Ti$_2$MoPd in No. 123, rhenium at the molybdenum position (ReMo), site fraction 1/8 by r2SCAN meta-GGA → substitution energy E$_{sub}$ -0.8 eV
Ba$_3$Mg$_2$In$_7$ in No. 12, neutral indium vacancy defect (VIn) (7-fold site), supercell size: 36 atoms by vdW-DF → electronic DOS in a window of about ±0.4 eV centered on the Fermi energy 0.475 states/eV per atom
Ti$_4$MoAl$_3$ in No. 123, lead at the aluminum position (PbAl) (site 2 of 3), site fraction 1/12 by BEEF-vdW → electronic DOS in a window of about ±0.4 eV centered on the Fermi energy 0.819 states/eV per atom
Pd$_3$PtSi$_8$ in No. 12 by HSE06 hybrid DFT → formation energy per atom -0.3 eV/atom
TiNb3S6 in P6322 by PBEsol+DMFT → maximum PM-phase persistent d-shell moment 0.992 μ_B, maximum equal-time d-shell moment 1.662 μ_B
YPd2Al in P63/mmc, Ni substituting for Al, 1 in 8 by DFT (PBEsol) (remark: doubtful) → substitution energy E$_{sub}$ 1.5 eV
AgAl in No. 11, neutral neon in an interstitial position (Ne$_{\mathrm{i}}$), 32-atom supercell, Ag-rich conditions by DFT (PBEsol) → formation enthalpy 4.2 eV
Ag$_3$Te in No. 194, (10$\bar{1}$1) facet, 10.6 Å thick layer by optB86b-vdW → electronic DOS in a window of about ±0.2 eV centered on the Fermi energy 0.194 states/eV per atom
RuCo$_2$Ni$_2$Al$_5$ in No. 8, (11$\bar{2}$0) facet, 8.1 Å thick layer by r2SCAN meta-GGA → work function 4.9 eV
ordered Mg$_{0.5}$Hg$_{0.5}$I in No. 194, chlorine at the iodine position (ClI), 25% Cl doping by HSE06 hybrid DFT → a-axis lattice constant 4.050 Å, c 24.14 Å, ⟨d$_{NN}$⟩ (dopant site, 3-fold coordination) 2.634 Å, atomic volume change ΔΩ/Ω$_0$ -7.477 %
chalcopyrite ZnSiP2 in I-42d, Br substituting for P, 1 in 16 by PET-OMAD-S (machine-learned potential) → substitution energy E$_{sub}$ 1.7 eV
VCoNi in No. 44 by DFT-LDA → electronic DOS in a window of about ±0.4 eV centered on the Fermi energy 1.342 states/eV per atom
RuPt$_8$ in No. 139, (110) facet, 17.6 Å thick layer by GAM (remark: doubtful: it includes the strain energy of another functional's geometry) → surface energy per unit area 1.6 J/m^2
Ca$_2$CdI$_6$ in No. 162, neutral calcium interstitial (Ca$_{\mathrm{i}}$), supercell size: 27 atoms by r2SCAN+D3(BJ)-ATM (remark: doubtful: the moment doesn't fit the electron count, so bands are partly filled on this k-mesh) → total spin moment per cell 1.25 μ_B, largest local magnetic moment (spin contribution) 0.186 μ_B
Cd$_3$Hg$_2$ZnSbSe$_5$ in No. 8, two widely spaced dopants by HSE06 hybrid DFT → calculated largest energy gap near the Fermi level 0.445 eV, calculated E$_{gap}$ (HOMO-LUMO) 0.000 eV
Ba3TcO6 in C2/m, (010) surface, 12.0 Å film by r2SCAN meta-GGA → electronic DOS in a window of about ±0.2 eV centered on the Fermi energy 0.811 states/eV per atom
BaAuGa in No. 198, (001) facet, 6.9 Å thick layer by r2SCAN meta-GGA → surface energy per unit area 0.7 J/m^2
PtPd$_8$As$_2$ in No. 12, (110) facet, 3.8 Å thick layer by r2SCAN meta-GGA → electronic DOS in a window of about ±0.2 eV centered on the Fermi energy 0.715 states/eV per atom
Ca2Cu8Sb3As in Amm2 by r2SCAN meta-GGA → ρ 6.968 g/cc, mean nearest-neighbor separation 2.611 Å, a-axis lattice constant 4.065 Å, b-axis length 11.14 Å, c 10.83 Å, mean Sb–neighbor distance (6 nearest neighbors) 2.644 Å
Ca3Ag2Al9 in C2/m, neutral Ca interstitial, 28-atom cell, from the pure elements by r2SCAN meta-GGA → formation enthalpy 1.8 eV
Pb2HgS3 in C2/m, (100) surface, 6.0 Å film by r2SCAN meta-GGA → conduction band minimum below the vacuum level 4.2 eV
FeNiTe in No. 164 by DFT-LDA → bulk modulus K 65 GPa
K$_4$Ag$_2$SbBi in No. 38 by r2SCAN meta-GGA → a-axis lattice constant 6.314 Å, b-axis length 10.57 Å, c 8.396 Å
MgCd$_3$Sn$_2$O$_6$ in No. 6, neutral tin vacancy defect (VSn) (site 1 of 2), supercell size: 24 atoms by r2SCAN meta-GGA → calculated largest energy gap near the Fermi level 0.742 eV, calculated E$_{gap}$ (HOMO-LUMO) 0.742 eV
La$_2$Pd$_6$Al in No. 164 by r2SCAN meta-GGA → volume per atom 19 Å³/atom
RbTl4AgO2S in P4/mmm by HSE06 hybrid DFT (remark: doubtful: it includes the strain energy of another functional's geometry) → enthalpy of mixing ΔH$_{mix}$ from the P4/mmm end members Rb$_5$AgO$_2$S and Tl$_5$AgO$_2$S -1.620 meV/atom
ordered In$_{0.25}$Ga$_{0.75}$Se, neutral gallium vacancy defect (VGa) (site 1 of 3) in a sheet, supercell size: 32 atoms by HISS → calculated largest energy gap near the Fermi level 1.816 eV, largest local magnetic moment (spin contribution) 0.097 μ_B
Zn$_2$InAl$_2$, thin film exposing the (100) face, ≈10-Å-thick layer with the outermost In substituted by Mg, indices in the ordered crystal's lattice basis by HSE06 hybrid DFT (remark: doubtful) → electronic DOS in a window of about ±0.2 eV centered on the Fermi energy 0.382 states/eV per atom
calcite-type FeBO$_3$, cobalt at the iron position (CoFe), site fraction 1/8 by AM05 → total spin moment per cell 1 μ_B, largest local magnetic moment (spin contribution) 3.764 μ_B
Rh5Pt3 in P4/mmm, (110) surface, 5.7 Å film by PET-OMAD-S (machine-learned potential) → surface energy per unit area 2.4 J/m^2
ordered CrS$_{1.5}$Se$_{0.5}$ in No. 156, neutral selenium vacancy defect (VSe), supercell size: 24 atoms by LAK (remark: doubtful) → largest local magnetic moment (spin contribution) 2.704 μ_B
AlGa$_3$S$_4$I$_4$ in No. 8 by r2SCAN+D3(BJ) → bulk modulus K 19 GPa